First-principles data

| Crystal | Symmetry | Case | Theory | Remark | Result |
|---|---|---|---|---|---|
| orthorhombic CsUAgSe3 | Cmcm | V_U⁰, 36-atom cell, from the pure elements | LDA | doubtful: it includes the strain energy of another functional's geometry | ΔE_f 2.43 eV |
| tetragonal Ti2PdCu2 | P4/nmm | Ti_Pd⁰, 40-atom cell | r²SCAN | - | DOS within ~0.4 eV of E_F 0.655 states/eV per atom |
| tetragonal CaAg4Zn2 | I4/mmm | - | r2SCAN+rVV10 | - | DOS within ~0.2 eV of E_F 0.325 states/eV per atom |
| hexagonal Na3Ba3As2Bi | P-62m | (10-10) slab, 21.2 Å film | r²SCAN | - | surface energy per unit area 0.55 J/m^2 |